Simulation summary

Compound; Space group; System; Functional; Volume [Å³/atom]
Rb₃CuI₂; Immm, orthorhombic; biaxial ε∥ = +1.5%, (001) plane; r2SCAN+D3(BJ)-ATM; 48